First-principles data

trigonal AgLiCs2F6 (space group No. 164); r2SCAN; mass density 4.60 g cm⁻³; energy above the convex hull of competing phases 19 meV per atom; cohesive energy per atom 3.47 eV/atom